DFT results

compound & symmetry & system & theory & result \\
\hline
RuCo$_{7}$ & Cmm2, #35 & - & GGA-PBEsol & density of states within about 0.2 eV of the Fermi level 1.245 states/eV per atom; spin polarisation near the Fermi level -12.89 %; largest spin moment on one atom 1.676 μB \\
MoReS2Te2 & P3m1 & -4.5% biaxial strain in the (0001) plane & PBE+D3(BJ) & density of states within about 0.2 eV of the Fermi level 0.316 states/eV per atom; energy relative to the unstrained cell 49.49 meV/atom; mean in-plane stress, positive in tension -9.864 GPa \\
Te & Pm-3m, #221 & under 3 GPa pressure & LDA+SOC & density of states within about 0.2 eV of the Fermi level 0.543 states/eV per atom \\
TaMoS3Se & P3m1 & - & PBE+rVV10L & density of states within about 0.2 eV of the Fermi level 0.410 states/eV per atom \\